DFT results

Within r²SCAN, Cs₂HgSn in I-4c2 is found to have a density of 5.17 g/cm³, an energy above competing phases of 75 meV/atom, a cohesive energy of 1.54 eV/atom and a states at Fermi level of 0.88 per eV per atom.